At the r2SCAN+rVV10 level, Ccce AuSn4(010) on Cmc21 MoP2(010) shows a work of separation of 1.13 J/m², a shortest distance across of 2.42 Å and a contact potential of -0.648 eV. According to r2SCAN+rVV10 with HSE06 band edges, a Pnma GdScO3(110)/R-3 MnTiO3(01-12) junction (remark: 4f levels left out) has a valence offset (film less substrate) of -1.58 eV and a conduction offset (film less substrate) of 1.34 eV. At the r2SCAN+rVV10 level, P63mc AlN(11-20) on Cmc21 Si2N2O(110) shows a work of separation of 3.59 J/m², a shortest distance across of 1.73 Å and an interface dipole of -0.432 eV. At the r2SCAN meta-GGA level, the Cr7S6Se3Zn2(11-24) surface (#162) shows a work function of 4.42 eV. According to vdW-DF-cx, the scandium magnesium nitride Sc2Mg2N (#166) has a formation energy of -0.86 eV per atom. At the r2SCAN+rVV10 with HSE06 band edges level, a Pnnm OsP2(010)/Cmcm MgTi2O5(001) junction shows a valence offset (film less substrate) of 1.73 eV and a conduction offset (film less substrate) of -1.34 eV. According to r2SCAN with HSE06 band edges, PtGe2 on an In2AsP(001) substrate (remark: this method failed a lab check: a barrier's change between two contacts on one III–V crystal; this method failed a lab check: a barrier's change between two nitrides or other such compounds on Si or Ge) has an electron barrier of 0.191 eV and a hole barrier of 0.560 eV. According to r2SCAN+rVV10, monolayer WSi2N4 on VS2 has a unrelaxed work of separation of 0.320 J/m², a spacing of 3.28 Å, a work function of the contact of 5.78 eV and a change of vacuum level on adding the sheet of -0.583 eV. At the r2SCAN+rVV10 level, the Fm-3m Cu(111)/I4_1/amd HfSiO4(100) interface (remark: this method failed a lab check: work of separation) shows a work of separation of 0.893 J/m². At the r2SCAN meta-GGA level, IrLu on amorphous ZrO2 (remark: a learned potential made the glass; this method failed a lab check: effective work function on HfO₂) shows an effective work function of 3.65 eV. At the HSE06 + SOC level, InAs0.9375Sb0.0625/Al0.25Ga0.75Sb, coherently strained to (001)-oriented GaSb shows an electron barrier from the first layer into the second of 1.08 eV, a hole barrier from the first layer into the second of -0.411 eV, a theoretical first layer's gap of 0.208 eV and a theoretical second layer's gap of 0.880 eV. At the r2SCAN+rVV10 level, the calcium lead titanium oxide Ca4PbTi3O12 (#2) (partner: Ag(001)) shows a work of adhesion to Ag(001) by r2SCAN+rVV10 of 1.47 J/m² and a wetting ratio with Ag(001) by r2SCAN+rVV10 of 0.57. At the r2SCAN+rVV10 level, Fm-3m NaCl(100) on P4/nmm LaOF(001) shows a work of separation of 0.866 J/m², a shortest distance across of 2.14 Å and an interface dipole of -1.52 eV. According to r2SCAN meta-GGA, Ru on AlGaAs2(110) has an interface energy of 1.34 J/m². At the r2SCAN+rVV10 level, C2221 Y3TaO7(110) on Pnma SnSe(100) shows a work of separation of 0.640 J/m², a shortest distance across of 2.14 Å and an interface dipole of -0.536 eV. According to r2SCAN with HSE06 band edges, V on an InGaAs2(110) substrate (remark: this method failed a lab check: a barrier's change between two contacts on one III–V crystal; this method failed a lab check: a barrier's change between two nitrides or other such compounds on Si or Ge) has an electron barrier of 0.00273 eV and a hole barrier of 0.516 eV.